With PET-OMat-S+D3(BJ) (machine-learned potential), we obtain for γ-GaSe [R3m, #160] ((0001) biaxial strain, ε = -3%) a strain energy per atom of 17.07 meV/atom and an average in-plane stress (tensile positive) of -3.970 GPa.
Calculations on a two-dimensional (2D) nanosheet of InSe with PBE+D4 yield a calculated direct band gap of 1.679 eV.